According to MACE-MPA-0+D3(BJ) (machine-learned potential), ScInAl2O6 (#146) has a C44 of 98.77 GPa, a ν_VRH of 0.260, a vL (polycrystal) of 7.810 km s⁻¹, a transverse wave speed cT in a polycrystalline solid of 4.450 km s⁻¹ and a θD from elastic constants of 681.9 K.

At the PET-OMAD-S (machine-learned potential) level, In2GaS3 (#164) shows a C44 of 24.42 GPa, a ν_VRH of 0.329, a vL (polycrystal) of 3.898 km s⁻¹, a transverse wave speed cT in a polycrystalline solid of 1.968 km s⁻¹ and a θD from elastic constants of 238.6 K.

According to PET-OMat-S (machine-learned potential), Au5Cu3Sn8 (#164) has a C44 of 28.88 GPa, a ν_VRH of 0.348, a vL (polycrystal) of 3.247 km s⁻¹, a transverse wave speed cT in a polycrystalline solid of 1.569 km s⁻¹ and a θD from elastic constants of 186.9 K.

At the DFT-r2SCAN level, Fe (Fm-3m) (remark: doubtful) shows a C44 of 281.2 GPa, a ν_VRH of 0.250, a vL (polycrystal) of 7.842 km s⁻¹, a transverse wave speed cT in a polycrystalline solid of 4.528 km s⁻¹ and a θD from elastic constants of 696.6 K. Experiment gives Fe (Im-3m) a longitudinal speed of sound of 5900 m/s (298 K), a transverse speed of sound of 3.26 km/s and a Debye temperature of 453 K (calorimetric, heat capacity Debye fit). Experiment gives Fe (α, bcc, Im-3m) a Poisson's ratio of 0.28.

At the SevenNet-0 (machine-learned potential) level, Cu2InAlO4 (#164) shows a C44 of 17.11 GPa, a ν_VRH of 0.376, a vL (polycrystal) of 5.759 km s⁻¹, a transverse wave speed cT in a polycrystalline solid of 2.568 km s⁻¹ and a θD from elastic constants of 375.2 K.

According to DFT-r2SCAN, LiZn (#227) has a C44 of 50.83 GPa, a ν_VRH of 0.231, a vL (polycrystal) of 4.517 km s⁻¹, a transverse wave speed cT in a polycrystalline solid of 2.670 km s⁻¹ and a θD from elastic constants of 363.7 K.

At the MACE-MPA-0 (machine-learned potential) level, Na2BiSbO6 (R3) shows a C44 of 20.38 GPa, a ν_VRH of 0.294, a vL (polycrystal) of 4.501 km s⁻¹, a transverse wave speed cT in a polycrystalline solid of 2.430 km s⁻¹ and a θD from elastic constants of 333.8 K.

According to DFT-PBE, Mo (Im-3m) has a C44 of 100.8 GPa. As measured, it has a C44 of 109.2 GPa (bcc, 298 K).